Computed values

r²SCAN gives monoclinic Al1 Ge2 La1 O7 (P2_1/c) a minimum germanium–oxygen bond distance d_min of 1.71 Å, a minimum aluminum–oxygen bond distance d_min of 1.79 Å and a minimum lanthanum–oxygen bond distance d_min of 2.39 Å.

r2SCAN+rVV10 predicts that triclinic C18H13Cl2NO2 (P-1) has a minimum carbon–hydrogen bond distance d_min of 1.08 Å, a minimum carbon–oxygen bond distance d_min of 1.21 Å, a minimum carbon–nitrogen bond distance d_min of 1.30 Å, a shortest C–C distance of 1.37 Å and a minimum carbon–chlorine bond distance d_min of 1.74 Å.

r2SCAN+U predicts that rhombohedral B2 Mg1 Mn2 O6 (R3) has a minimum boron–oxygen bond distance d_min of 1.38 Å, a minimum magnesium–oxygen bond distance d_min of 2.03 Å and a minimum manganese–oxygen bond distance d_min of 2.09 Å.

r²SCAN predicts that Rh2InP (Pmmn) has a minimum rhodium–phosphorus bond distance d_min of 2.31 Å and a minimum rhodium–indium bond distance d_min of 2.84 Å.

r²SCAN predicts that Zr4PdAg (P4/mmm) has a minimum zirconium–palladium bond distance d_min of 2.90 Å and a minimum zirconium–silver bond distance d_min of 3.02 Å.

r²SCAN predicts that orthorhombic Au3 Ca3 In1 (Pnma) has a minimum gold–indium bond distance d_min of 2.82 Å, a shortest Au–Au distance of 2.85 Å and a minimum calcium–gold bond distance d_min of 3.01 Å.

r²SCAN predicts that tetragonal Ga3 Ni4 Si1 Sr2 (P-4m2) has a minimum nickel–gallium bond distance d_min of 2.40 Å, a minimum nickel–silicon bond distance d_min of 2.40 Å and a minimum strontium–nickel bond distance d_min of 3.20 Å.

r2SCAN+rVV10 predicts that monoclinic Ag1 Gd1 Pb1 Te3 (P2_1/m) has a minimum silver–tellurium bond distance d_min of 2.82 Å, a minimum gadolinium–tellurium bond distance d_min of 3.07 Å and a minimum lead–tellurium bond distance d_min of 3.29 Å.